Simulation summary

DFT-r2SCAN run on Pt₃Te₄ contact on 4H-SiC(0001̄) finished: specific interfacial energy = 0.78 J/m²
DFT-r2SCAN run on V₂Ga₅ contact on InGaAs₂(001) finished: specific interfacial energy = 0.94 J/m²
DFT-r2SCAN run on CaAl₂ contact on AlN(0001) finished: specific interfacial energy = 1.71 J/m²
DFT-r2SCAN run on Er₃Si₅ contact on Si(110), with interfacial Zr finished: specific interfacial energy = 0.07 J/m²